Computed values

1. SnZr<sub>4</sub>C<sub>3</sub> [P6<sub>3</sub>/mmc, hexagonal]: r2SCAN meta-GGA interband ε2 (0.5 eV) 25, interband ε2 (0.75 eV) 23, interband ε2 (1 eV) 29, interband ε2 (1.25 eV) 27, interband ε2 (1.5 eV) 22, interband ε2 (2 eV) 20
2. GaTi<sub>2</sub>Hf [P4/mmm, tetragonal]: r2SCAN meta-GGA interband ε2 (3 eV) 12, interband ε2 (5 eV) 7.2
3. Zn<sub>2</sub>Ni<sub>3</sub>Ba [P6/mmm, hexagonal]: r2SCAN meta-GGA interband ε2 (3 eV) 12, interband ε2 (5 eV) 6.5
4. Zn<sub>5</sub>Sc<sub>4</sub>Sr [P4/mmm, tetragonal]: r2SCAN meta-GGA interband ε2 (0.5 eV) 50, interband ε2 (0.75 eV) 30, interband ε2 (1 eV) 14, interband ε2 (1.25 eV) 16, interband ε2 (1.5 eV) 19, interband ε2 (2 eV) 16
5. Sn<sub>2</sub>Rh<sub>3</sub>La [P6mm, hexagonal]: r2SCAN meta-GGA interband ε2 (0.5 eV) 22, interband ε2 (0.75 eV) 17, interband ε2 (1 eV) 28, interband ε2 (1.25 eV) 31, interband ε2 (1.5 eV) 23, interband ε2 (2 eV) 14
6. TiGeSi [Cmcm, orthorhombic]: r2SCAN meta-GGA interband ε2 (0.5 eV) 39, interband ε2 (0.75 eV) 27, interband ε2 (1 eV) 25, interband ε2 (1.25 eV) 24, interband ε2 (1.5 eV) 24, interband ε2 (2 eV) 24
7. ZnCa<sub>2</sub> [I4/mmm, tetragonal]: r2SCAN meta-GGA interband ε2 (3 eV) 2.8, interband ε2 (5 eV) 3.5
8. CrZrSi [I4/mmm, tetragonal]: r2SCAN meta-GGA interband ε2 (0.5 eV) 34, interband ε2 (0.75 eV) 35, interband ε2 (1 eV) 29, interband ε2 (1.25 eV) 27, interband ε2 (1.5 eV) 24, interband ε2 (2 eV) 20
9. Ca3Ga2Al4 [C2/m]: r2SCAN meta-GGA interband ε2 (0.5 eV) 58, interband ε2 (0.75 eV) 36, interband ε2 (1 eV) 20, interband ε2 (1.25 eV) 22, interband ε2 (1.5 eV) 29, interband ε2 (2 eV) 25
10. Au<sub>3</sub>Pt<sub>2</sub>Pd<sub>3</sub> [Immm, orthorhombic]: r2SCAN meta-GGA interband ε2 (0.5 eV) 91, interband ε2 (0.75 eV) 54, interband ε2 (1 eV) 41, interband ε2 (1.25 eV) 31, interband ε2 (1.5 eV) 25, interband ε2 (2 eV) 17
11. AlRh<sub>8</sub> [I4/mmm, tetragonal]: r2SCAN meta-GGA interband ε2 (3 eV) 15, interband ε2 (5 eV) 5.2
12. ZnPd<sub>2</sub> [P2/m, monoclinic]: r2SCAN meta-GGA interband ε2 (3 eV) 10, interband ε2 (5 eV) 5.5